DFT results

We ran DFT-HSE06 on a neutral O vacancy (3-fold site) in UCdO4 (Cmmm) (24-atom cell) and found that its calculated gap between filled and empty levels is 1.418 eV, its net spin moment of the cell is 2 μB and its largest spin moment on one atom is 0.821 μB.